Simulation summary

Task: estimate the SevenNet-0+D3(BJ) (machine-learned potential) result for C5H4F2OS2 in C2/c.
Answer: min. optical phonon freq. at Γ (imag. as negative) 39.74 cm⁻¹